intermetallic LaPt₂Ga in R3̄m by PET-OMAD-S (machine-learned potential) -> bulk modulus 102 GPa
strontium palladium hydride (SrPdH₄) in Immm by PET-OMAD-S (machine-learned potential) -> bulk modulus 40 GPa
ruthenium aluminum germanide (Ru₄Al₃Ge) in P4/mmm by PET-OMat-S (machine-learned potential) -> bulk modulus 198 GPa
MoTi₂C₂Si in P6₃mc by GGA-PBEsol -> bulk modulus 225 GPa
intermetallic La₂Au in Fm3̄m by HSE -> bulk modulus 49 GPa
Ba2NiSbO6 in Fm-3m by GGA-PBEsol -> bulk modulus 151 GPa
ZnGa2SnN4 in Pmm2 by GGA-PBEsol -> bulk modulus 162 GPa
cesium silver cadmium oxide (CsAgCdO₂) in C2/m by CAM-B3LYP -> bulk modulus 41 GPa
AlPTe₃Se in P1 by SevenNet-l3i5 (machine-learned potential) -> bulk modulus 14 GPa
Ti₃GeN₂ in P6₃/mmc by PET-MAD-S 1.6 (machine-learned potential) -> bulk modulus 186 GPa
KTlTeSe4 in Cm by PET-OMat-S (machine-learned potential) -> bulk modulus 17 GPa
intermetallic Rh₂AgIn in P4/mmm by PET-OMat-S (machine-learned potential) -> bulk modulus 142 GPa
CsB₃S₅ in P1 by MACE-MPA-0 (machine-learned potential) -> bulk modulus 23 GPa
strontium palladium hydride (SrPdH₂) in R3̄m by vdW-DF-cx -> bulk modulus 41 GPa
strontium cadmium silicide (SrCdSi) in P6₃/mmc by PET-MAD-S 1.6 (machine-learned potential) -> bulk modulus 49 GPa
barium arsenide (BaAs₂) in P2₁/m by MACE-MPA-0 (machine-learned potential) (remark: doubtful: it relaxed to a cell whose proportions differ from the given one's by over 8%) -> bulk modulus 30 GPa